Computed values

crystal	symmetry	system	method	result
Ce6YTh	I4mm	without spin polarization	DFT-r2SCAN	density 8.63 g/cm³; cohesive energy 4.15 eV/atom; states at Fermi level 2.128 per eV per atom
Zr5Sb4	P6_3/mcm	-	DFT-r2SCAN	density 7.82 g/cm³; energy above competing phases 23 meV/atom; cohesive energy 5.07 eV/atom; states at Fermi level 0.70 per eV per atom